Computed values

When the reaction toluidine → C7H8N* + H* (by C-H scission; toluidine = p-toluidine) on clean Ru(0001) (1.01 nm² of surface per supercell) is calculated with r2SCAN+rVV10, the d<sub>TS</sub>(C–H) of the bond cleaved in the reaction is 1.45 angstrom, the lower bound on the imaginary frequency along the reaction coordinate at the transition state is 923 cm⁻¹ and the ZPE correction to the transition-state energy, relative to the separated reactants is -0.20 eV.